Simulation summary

3C-CSi, gold-for-silicon substitution (AuSi), 3C polytype, charge 0, spin 3/2, about Td symmetry, nucleus: Si with 4 C at 1.85 to 1.89 Å, 3.12 Å from the atom with the most spin, mean of 12 alike by hybrid DFT (HSE06) (remark: the isotropic part lacks core polarization) -> eigenvalue of A(²⁹Si) closest to zero 3.50 MHz, middle principal silicon-29 HFC value by magnitude 4.18 MHz, largest-magnitude principal value of the ²⁹Si hyperfine tensor 4.33 MHz
diamond cubic Si, germanium on a lattice site paired with gold on a lattice site (GeSi–AuSi), charge +1, spin 1, about Cs symmetry, nucleus: Si with 4 Si at 2.35 to 2.36 Å, 5.95 Å from the atom with the most spin, mean of 2 alike by hybrid DFT (HSE06) (remark: the ground state is unsure; the isotropic part lacks core polarization) -> eigenvalue of A(²⁹Si) closest to zero -6.67 MHz, middle principal silicon-29 HFC value by magnitude -6.91 MHz, largest-magnitude principal value of the ²⁹Si hyperfine tensor -14.1 MHz